Simulation summary

We ran r2SCAN on Al₂PtTi [P3m1, #156] and found that its compression modulus is 136 GPa.
We ran PBEsol on α-AlLiO₂ and found that its compression modulus is 149 GPa.